First-principles data

Formula & Space group & System & Functional & Remark & Result \\
\hline
4H-SiC & No. 186 & $\mathrm{Nb_{C}}$ center, off-center Nb_C at the k site of the 4H polytype, q = +2, 1 unpaired electron, 1×10²⁰ defects cm⁻³, without phonon-carrier scattering, isotropic average & HSE06 (partly with r²SCAN force constants) + T-matrix and Boltzmann transport & the same calculation in r2SCAN missed its lab check on dopants that give free carriers; the defect's scattering is probably a little low; leaves out scattering by the defect's spin or reorientation; from a small supercell, whose images affect the defect strongly & κ$_L$ (300 K, defect IFC perturbation only) 222 W m⁻¹ K⁻¹ \\
diamond (C) & - & $\mathrm{H_{C}}$ center, q = -1, spin moment 2 μB, H relaxed off-site, defect density 1e20 cm⁻³, without phonon-carrier scattering & HSE06 (partly with r²SCAN force constants) + T-matrix and Boltzmann transport & the same calculation in r2SCAN missed its lab check on dopants that give free carriers; leaves out scattering by the defect's spin or reorientation; from a small supercell, whose images affect the defect strongly & lattice thermal conductivity κ$_L$ at 300 K in the mass-only approximation for defect scattering 1850 W m⁻¹ K⁻¹; κ$_L$ (300 K, defect IFC perturbation only) 800 W m⁻¹ K⁻¹ \\